DFT results

At the HSE06 level, Ba2S3 (I41md) shows a calculated band gap of 2.57 eV.